Simulation summary

compound	space group	system	method	remark	result
ZrTi3O8	C222	-3% uniaxial strain along [001]	GGA-PBEsol	-	mean electron mass 0.65 m_e
GaAlSb2	R3m	-	GGA-PBE	-	volume 30.4 Å³/atom
AgNiSeTe	R3m	at 12 GPa	PW91	doubtful: the average over energy may be far from the value at the Fermi level itself, and can even change the other way	density of states within about 0.2 eV of the Fermi level 0.534 states/eV per atom
BaCaMn2O6	P-6m2	-	MACE-MPA-0 (machine-learned potential)	not the ground state	volume 13.5 Å³/atom